1. Fe8Co7Ni in No. 123, biaxial ε_∥ = -3%, (001) plane: EAM (force field) E_strain 7.043 meV atom⁻¹, average in-plane stress (tensile positive) -3.081 GPa
2. Ba2HfTiSe6 in No. 164, uniaxially strained by +3% along [0001], zero transverse strain: MACE-MPA-0 (machine-learned potential) E_strain 6.015 meV atom⁻¹, stress along the uniaxial loading direction (positive for tension) 2.290 GPa
3. In3GaN4 in No. 6, (001)-plane biaxial strain: +1.5%, cell clamped out of plane: DFT-LDA E_strain 6.001 meV atom⁻¹, average in-plane stress (tensile positive) 5.020 GPa
4. Sn3Si5 in R3m, +1.6% biaxial strain in the (0001) plane: GFN1-xTB (tight binding) E_strain 4.255 meV atom⁻¹, average in-plane stress (tensile positive) 1.678 GPa
5. Cd2Zn3Se4Te in No. 44, (001)-plane biaxial strain: +3%, cell clamped out of plane: PET-OMAD-S+D3(BJ) (machine-learned potential) E_strain 16.48 meV atom⁻¹, average in-plane stress (tensile positive) 3.315 GPa
6. Ti2Si3C5 in R3m, -1.2% biaxial strain in the (0001) plane: PET-OMat-S (machine-learned potential) E_strain 4.390 meV atom⁻¹, average in-plane stress (tensile positive) -5.161 GPa
7. α-LiFeO2-type lithium indium oxide, (001)-plane biaxial strain: +2.4%, cell clamped out of plane: PET-OMat-S (machine-learned potential) E_strain 11.14 meV atom⁻¹, average in-plane stress (tensile positive) 6.113 GPa
8. SnSiO4 in No. 5, +2% [001] uniaxial strain: DFT (PBEsol) E_strain 0.362 meV atom⁻¹, stress along the uniaxial loading direction (positive for tension) 0.512 GPa
9. hexagonal GdH3O3, biaxial ε_∥ = -0.5%, (0001) plane: MACE-MPA-0 (machine-learned potential) E_strain 0.131 meV atom⁻¹, average in-plane stress (tensile positive) -0.429 GPa
10. TiMnGa2 in No. 65, biaxial ε_∥ = +0.75%, (001) plane: SevenNet-l3i5 (machine-learned potential) E_strain 0.552 meV atom⁻¹, average in-plane stress (tensile positive) 0.793 GPa
11. CuPt-ordered GaAlAs2 in No. 160, +0.75% [0001] uniaxial strain: PET-OMat-S+D3(BJ) (machine-learned potential) E_strain 0.473 meV atom⁻¹, stress along the uniaxial loading direction (positive for tension) 0.911 GPa
12. GeSi4 in R3m, +3% uniaxial strain along [11-20]: Tersoff (force field) E_strain 8.102 meV atom⁻¹, stress along the uniaxial loading direction (positive for tension) 4.246 GPa
13. Hg3SeTe2 in No. 156, -3.6% [0001] uniaxial strain: optB88-vdW E_strain 6.233 meV atom⁻¹, stress along the uniaxial loading direction (positive for tension) -1.553 GPa
14. MgMnTe2 in No. 8, +1.5% [001] uniaxial strain: SevenNet-l3i5 (machine-learned potential) E_strain 1.208 meV atom⁻¹, stress along the uniaxial loading direction (positive for tension) 0.766 GPa
15. zinc-blende InSb in F-43m, +3% biaxial strain in the (001) plane, other dimensions held: PET-OMat-S (machine-learned potential) E_strain 14.41 meV atom⁻¹, average in-plane stress (tensile positive) 2.035 GPa
16. SnMgSiGeN4 in No. 8, biaxial ε_∥ = +1%, (001) plane: r2SCAN meta-GGA E_strain 1.846 meV atom⁻¹, average in-plane stress (tensile positive) 2.589 GPa
17. MoWN2 in No. 187, biaxial ε_∥ = +1%, (0001) plane: PET-OMat-S (machine-learned potential) E_strain 3.368 meV atom⁻¹, average in-plane stress (tensile positive) 5.138 GPa
18. alpha-silicon nitride in No. 159, (10-10)-plane biaxial strain: -2.4%, cell clamped out of plane: DFT (PBE) (remark: doubtful) E_strain 21.85 meV atom⁻¹
19. Na6LiAgS4 in C2/m, +2% biaxial strain in the (010) plane, other dimensions held: DFT (PBEsol) E_strain 3.762 meV atom⁻¹, average in-plane stress (tensile positive) 1.346 GPa
20. AgBP2S6, nanosheet, biaxial strain ε_∥ = -1.5%: MACE-MPA-0 (machine-learned potential) E_strain 3.256 meV atom⁻¹, avg. in-plane σ_2D (tension > 0) -1.066 N/m
21. SnSi3 in P3m1, -1.6% biaxial strain in the (0001) plane: DFT (PBE) E_strain 6.296 meV atom⁻¹, average in-plane stress (tensile positive) -2.665 GPa
22. LiNbO3-type nickel titanium oxide, biaxial ε_∥ = +2%, (0001) plane: PET-OMat-S (machine-learned potential) E_strain 8.379 meV atom⁻¹, average in-plane stress (tensile positive) 6.303 GPa
23. WMoS2Se2 in P3m1, +1% biaxial strain in the (0001) plane: PBE+D3(BJ) E_strain 2.924 meV atom⁻¹, average in-plane stress (tensile positive) 2.484 GPa
24. Ba2Sn in Pnma, +4.5% uniaxial strain along [001], other dimensions held: RPBE E_strain 10.98 meV atom⁻¹, stress along the uniaxial loading direction (positive for tension) 1.618 GPa